First-principles data

r²SCAN+rVV10 run on O-deficient, La-doped monoclinic Hf₀.₅Zr₀.₅O₂ (P21/c), 12.5% of cation sites holding La and 3.12% of O sites empty for charge neutrality, film constrained in plane to the (001) net of the polar phase, biaxially strained by +2%, own lowest-energy orientation, alloy modeled by one Hf₁₄Zr₁₄La₄O₆₂ SQS (remark: not checked against measurements) finished: ⟨ε^S⟩, static relative permittivity = 19.8, static out-of-plane κ at fixed strain, long and twofold axes in the film plane = 22.1, orientationally averaged ε_∞ = 4.64, lowest principal static dielectric constant at constant strain = 17.2, intermediate principal static dielectric constant at constant strain = 20.1, maximum principal value of the clamped static dielectric tensor (constant strain) = 22.1
transition-state theory on rev-vdW-DF2//r²SCAN+rVV10 run on amorphous Si₃N₄ with 4.3 NH₂ and 4.3 NH per 100 Å² of surface, reaction [C11H19O2]* + RuO4 → [C11H19O2]O2RuO2* at a full inhibitor layer of 2,2,6,6-tetramethyl-3,5-heptanedione (enol) (bound by Hthd + NH2* → C11H19O2* + NH3; 1.7 per nm²), less one molecule per cell,, cell footprint 1.16 nm², gas pressure set to 10 Pa (remark: not checked against measurements; its edge-sharing tetrahedra may be unusually reactive; one patch of a glass that a learned potential made; the product can fall back, so it assumes a further step that takes 1 s; the reference layer relaxed to a lower form; the slab has a lower form; with estimated vibrations) finished: base-10 logarithm of the per-site net rate in s⁻¹ at 150 °C, assuming no competing reactions = 0.8, base-10 logarithm of the per-site net rate in s⁻¹ at 250 °C, assuming no competing reactions = -1.7, base-10 logarithm of the per-site net rate in s⁻¹ at 350 °C, assuming no competing reactions = -3.5
HSE06 on r²SCAN geometries run on amorphous gallium zinc oxide with an atomic Ga:Zn ratio of 1:2, Ga atom (neighbours O at 1.83, 1.86 and 1.90 Å; nearest metal Zn at 2.94 Å; 1.75 Å from the defect) with the most spin in its sphere at an O vacancy (charge +1; the missing O was bonded to 1 Ga and 3 Zn; nearest metals Ga at 1.7 Å, Zn at 1.8 Å, Zn at 2.6 Å, Zn at 2.6 Å and Zn at 3.5 Å) (remark: not checked against measurements; a learned potential made the glass; this method's Ga and In couplings were 30 to 70% too small in two measured radicals; the isotropic part lacks core polarization; this form is never the stable one in HSE06) finished: A_iso(⁶⁹Ga) = 1821 MHz, smallest-magnitude ⁶⁹Ga A-tensor principal value = 1749 MHz, ⁶⁹Ga hyperfine coupling A_yy (intermediate-magnitude principal value) = 1750 MHz, largest-magnitude principal component of the gallium-69 hyperfine interaction = 1965 MHz
r²SCAN+rVV10 run on hydroxylated monoclinic HfO₂(1̄11) surface (2.3 terminal OH/nm², 2.3 bridging OH/nm²), Cl atom (bonded to Si, and to Hf of the surface; Cl-Si 2.14 Å, Cl-surface Hf 2.99 Å) of intact adsorbed Si(nPr)Cl3, adsorbed at a surface density of 0.76 × 10¹⁴ per cm² (remark: at best metastable, as a reacted form is lower) finished: vertical position with respect to the top non-H surface atom prior to adsorption = 1.3 Å
r2SCAN meta-GGA run on amorphous phase of InGaZnO₄ (270 K/ps quench), O atom (bonded to 1 In, 1 Ga and 1 Zn; 2.77 Å from the defect) at interstitial H (charge -1; as H on metal; nearest metals Zn at 1.6 Å, In at 1.8 Å, Ga at 2.5 Å, Zn at 3.0 Å and In at 3.2 Å) (remark: such values missed their lab check; a learned potential made the glass; usually not the lowest form at this charge) finished: ¹⁷O C_Q = -4.97 MHz, η_Q = 0.71
r²SCAN-D4/SMD//B3LYP-D4 run on reaction in water of the HF₂⁻ anion with the silicon nitride model compound Si(NHSiH₃)(NH₂)₂-NHSiH₃ to break the Si–N bond, 3 extra explicit H2O, [etchant] = 1 M, associative pathway (remark: this method missed its lab check) finished: Gibbs energy change ΔG for forming the prereaction complex from the separated reactants at 25 °C = 13.3 kJ mol⁻¹, G(TS1) − G(separated reactants) for Si–F formation at 25 °C = 24.3 kJ mol⁻¹, Gibbs free energy of the first intermediate (adduct) relative to the separated reactants at 25 °C = -31.9 kJ mol⁻¹, Gibbs free energy of TS2 (2 H transfers) relative to the separated reactants at 25 °C = 21.9 kJ mol⁻¹, relative Gibbs energy of the adduct INT2 (25 °C, separated reactants as zero) = 22.1 kJ mol⁻¹, free energy of adduct intermediate IM3 with respect to the isolated reactants at 25 °C = 29.1 kJ mol⁻¹
LAK with a full core hole on r²SCAN geometries run on a-In–Ga–Zn–O with cation ratio In:Ga:Zn = 1:1:2, O atom (neighbours Zn at 1.96 Å (which has 4 O), In at 2.05 Å (4 O), In at 2.14 Å (5 O); 2.45 Å from the defect) at an O vacancy (charge +2; the missing O was bonded to 2 In and 1 Ga; nearest metals In at 2.2 Å, Ga at 2.5 Å, In at 2.5 Å, Zn at 3.4 Å and In at 3.9 Å), broadened by 1 eV, energy scale aligned to the experimental peak of ZnO (remark: not checked against measurements; a learned potential made the glass; includes a lasting rearrangement of the glass) finished: O K-edge XANES peak height (absolute cross section, peak 1 of 2) = 0.72 Mb, absolute height of the 2nd of 2 peaks in the oxygen K-edge absorption spectrum = 0.87 Mb
r2SCAN meta-GGA run on N dangling bond (backed by two Si) near the interface of nitrided SiO2 on Si0.75Ge0.25(110) strained to Si, 0.3 Å into the amorphous SiO2 from interface 2, total charge 0, reaction: N• + H2 → N-H + H (remark: one path at one site in one model; the released atom ends up bonded, not free; the reactants have a lower arrangement; not checked against measurements) finished: forward reaction barrier = 0.61 eV, reaction energy, ΔE = -0.89 eV
HSE06 (partly with r²SCAN force constants) + T-matrix run on cubic BN (F4̄3m, No. 216), Si interstitial (Siᵢ), uncharged (remark: not checked against measurements; from a small supercell, whose images affect the defect strongly) finished: resonant frequency of phonon–defect scattering = 5.3 THz
HSE06 hybrid DFT run on Li2PdH2 (I4/mmm), r2SCAN structure finished: resistivity–mean free path product for transport along a, constant-λ approximation = 26.7 ×10⁻¹⁶ Ω m², resistivity–mean free path product for transport along c, constant-λ approximation = 497 ×10⁻¹⁶ Ω m², resistivity scaling figure of merit ρλ (constant-λ approximation, from orientation-averaged σ) = 39.0 ×10⁻¹⁶ Ω m²
ωB97M-V/SMD//B3LYP-D4 run on cleavage of the Si–N bond by aqueous HF₂⁻ in the Si(CH₂SiH₃)(OH)₂-NHSiH₃ cluster model of SiCN, 3 extra explicit H2O, [etchant] = 1 M, associative pathway (remark: this method missed its lab check; in ωB97M-V/SMD it lies below a neighboring minimum, so is no barrier from that side) finished: ΔG(isolated reactants → transition state 2) for cleavage of the Si–N bond at 25 °C = -2.6 kJ mol⁻¹
transition-state theory on r²SCAN+rVV10 (no better than guessing on published processes) run on clean (111) surface of copper in comparison with amorphous Al₂O₃ bearing 7.2 OH per square nanometer, initial uptake of dichlorobis(cyclopentadienyl)hafnium with no inhibitor, precursor pressure of 10 Pa (remark: this method missed its lab check on sticking probabilities; first steps on ideal surfaces, not a film's selectivity; one patch of a glass that a learned potential made; the limits are for a further step that takes 1 s or no time; the slab has a lower form; this approach missed its lab check on selectivity; uptake on Cu(111) may be too high) finished: lower bound on the orders of magnitude by which uptake is faster on Cu(111) than on Al₂O₃ at 150 °C = -3.1, lower bound on the orders of magnitude by which uptake is faster on Cu(111) than on Al₂O₃ at 250 °C = -5.4, lower bound on the orders of magnitude by which uptake is faster on Cu(111) than on Al₂O₃ at 350 °C = -5.3, upper estimate of log10 of the uptake rate on Cu(111) relative to Al₂O₃ at 150 °C = 0.0, upper estimate of log10 of the uptake rate on Cu(111) relative to Al₂O₃ at 250 °C = 0.0, upper estimate of log10 of the uptake rate on Cu(111) relative to Al₂O₃ at 350 °C = -0.3
HSE06 on r²SCAN+rVV10 geometries run on Si_Hf at the 180° domain wall on (100) in polar orthorhombic HfO₂ (space group Pca2_1), tetragonal motif maintained across the boundary, polar layers not offset, defect with charge 0 at (0, 0, 0) in the paraelectric parent cell, 51 Å² of boundary per defect (remark: not checked against measurements; the fixed cell favours places midway through a step; the wall is held partway through a step, so it depends on the defects' spacing) finished: E_bind (defect–wall, positive when attractive) = 0.695 eV
ωB97M-V/SMD//B3LYP-D4 run on hydrolysis of the Si–N linkage of the Si(OH)₂-NH moiety in a ring-shaped silicon nitride model cluster, Si(OH)₂NH(SiH₂NH)₃, in water with H₃O⁺ acting as the acid, 3 extra explicit H2O, [etchant] = 1 M, associative pathway (remark: this method missed its lab check; in ωB97M-V/SMD it lies below a neighboring minimum, so is no barrier from that side) finished: relative Gibbs energy of TS2 (hydrogen transfer, 25 °C, separated reactants as zero) = 38.2 kJ mol⁻¹, free energy at 25 °C of the third activated complex (cleavage of the Si-N bond) with the separated reactants taken as zero = 39.9 kJ mol⁻¹
RPBE on rescaled r²SCAN geometries run on cubic Rh (Fm3̄m, No. 225), free-standing (100) nanofilm (thickness 1.14 nm), 6 monolayers, 300 K, transport along [001] (remark: not checked against measurements) finished: ballistic conductance divided by width (G_b/W) = 27.5 G₀/nm, ballistic conductance per unit area = 1.84 ×10¹⁵ S/m², per-area ballistic conductance ratio (G/A)/(G/A)_bulk = 0.791, CRTA conductivity divided by the bulk value at identical τ = 0.618
DD-PBE0 on HSE06 geometries run on bixbyite In₂O₃ (Ia3̄, No. 206), Ga–vacancy complex (Ga_In–V_In), charge 0, spin 1/2, on the In site with 6 O at a mean 2.19 Å and the In site with 6 O at a mean 2.19 Å, about C1 symmetry, nucleus: O with 1 O at 1.31 Å and 2 In at 2.45 to 2.49 Å, with the most spin (remark: the sign means little, as η is near 1) finished: nuclear quadrupole coupling constant of ¹⁷O = -14.0 MHz